Calculated properties

Within HSE06, BaLaAu2As2 [P-3m1] (remark: doubtful: it includes the strain energy of another functional's geometry) is found to have a formation energy from the elements of -1.07 eV/atom.

CdGaAsS [R3m] was studied in PET-MAD-S 1.6 (machine-learned potential), where its formation energy from the elements equals -0.62 eV/atom.

Within GAM, Ca3AsF3 [P21/m] (remark: doubtful: it includes the strain energy of another functional's geometry) is found to have a formation energy from the elements of -2.61 eV/atom.

BaLaZn2Ga2 [P-3m1] was studied in HSE06, where its formation energy from the elements equals -0.51 eV/atom.

Within r2SCAN+D3(BJ), V4Se5S3 [Cm] is found to have a formation energy from the elements of -0.93 eV/atom.

hexagonal BaPdO₃ [P6₃mc, #186] was studied in SevenNet-0+D3(BJ) (machine-learned potential), where its formation energy from the elements equals -1.47 eV/atom.

Be3Hg5S6Se2 [P3m1] was studied in r2SCAN, where its formation energy from the elements equals -0.44 eV/atom.

monoclinic Ag₃ZrF₇ [Cm, #8] was studied in r2SCAN+rVV10, where its formation energy from the elements equals -2.50 eV/atom.

tetragonal Au₄TeSe₅ [I4/m, #87] was studied in TM (remark: doubtful: it includes the strain energy of another functional's geometry), where its formation energy from the elements equals 0.11 eV/atom.

Within PET-OMat-S+D3(BJ) (machine-learned potential), orthorhombic Sr₃CaSe₄ [Cmmm, #65] is found to have a formation energy from the elements of -2.10 eV/atom.

tetragonal VGaRu₂ [P4/mmm, #123] was studied in LDA, where its formation energy from the elements equals -0.37 eV/atom.

Within AM05, Ba2SrHf3O9 [P-3m1] (remark: doubtful: it includes the strain energy of another functional's geometry) is found to have a formation energy from the elements of -3.34 eV/atom.

Within LDA, tetragonal Sc₄RuAg₃ [P4/mmm, #123] is found to have a formation energy from the elements of -0.44 eV/atom.

monoclinic Na₂CuAg₃Cl₆ [C2, #5] was studied in PET-OMat-S (machine-learned potential), where its formation energy from the elements equals -1.02 eV/atom.

Within r2SCAN, Y2Ag2TeSe3 [Cm] is found to have a formation energy from the elements of -1.35 eV/atom.

LaGa2Ge2 [P-3m1] was studied in BEEF-vdW, where its formation energy from the elements equals -0.42 eV/atom.

AgCuHgSnTe4 [I-4] was studied in PBEsol, where its formation energy from the elements equals -0.11 eV/atom.

Within PBEsol, orthorhombic SrScGa₂ [Amm2, #38] is found to have a formation energy from the elements of -0.40 eV/atom.

K4ZnSb2 [R-3m] was studied in PET-OMAD-S (machine-learned potential), where its formation energy from the elements equals -0.41 eV/atom.

orthorhombic PdPtSn₂ [Pmn2₁, #31] was studied in r2SCAN, where its formation energy from the elements equals -0.54 eV/atom.

Within LDA, MgHgO2 [P63/mmc] (remark: doubtful: it includes the strain energy of another functional's geometry) is found to have a formation energy from the elements of -1.82 eV/atom.

CaAuP [P63/mmc] was studied in PET-OMAD-S (machine-learned potential), where its formation energy from the elements equals -0.93 eV/atom.

rhombohedral SrCu₂Ge [R-3m, #166] was studied in MACE-MPA-0 (machine-learned potential), where its formation energy from the elements equals -0.28 eV/atom.

tetragonal Sr₂ScAg₃ [P4/mmm, #123] was studied in r2SCAN+D3(BJ)+SOC, where its formation energy from the elements equals -0.20 eV/atom.

tetragonal Rh₂CdAu₃Zn₆ [I4mm, #107] was studied in r2SCAN+SOC, where its formation energy from the elements equals -0.28 eV/atom.

Within SG4, trigonal Ga₂AlNAs₂ [P3m1, #156] is found to have a formation energy from the elements of -0.09 eV/atom.

Zr4AuSnC2 [P-6m2] was studied in PBEsol, where its formation energy from the elements equals -0.82 eV/atom.

hexagonal WZrGe₂ [P-6m2, #187] was studied in PBEsol, where its formation energy from the elements equals -0.19 eV/atom.

Within PET-OMAD-S (machine-learned potential), wurtzite-derived Zn2SbN3 [Cmc21] is found to have a formation energy from the elements of 0.06 eV/atom.

Within HSE06, orthorhombic CdHg₃SSeTe₂ [Amm2, #38] is found to have a formation energy from the elements of -0.34 eV/atom.

orthorhombic Y₂Ir₂Cu [Immm, #71] was studied in LDA (remark: doubtful: it includes the strain energy of another functional's geometry), where its formation energy from the elements equals -0.62 eV/atom.

Within PBEsol+D3(BJ), RbSe3Br [R3m] (remark: doubtful: it includes the strain energy of another functional's geometry) is found to have a formation energy from the elements of -0.38 eV/atom.